Calculated properties

At the DFT-r2SCAN level, trigonal HgMg₃Se₂Te₂ (P3m1) shows a volume of 30.4 Å³ per atom. At the PET-OMAD-S (machine-learned potential) level, B1 hafnium carbide shows a volume of 12.2 Å³ per atom. According to BEEF-vdW, monoclinic Ni₆VTiSc₄ (C2/m) (at 5 GPa) has a volume of 14.5 Å³ per atom. According to PET-OMAD-S+D3(BJ) (machine-learned potential), tetragonal HfMgBaSe₄ (P4/nbm) has a volume of 29.2 Å³ per atom.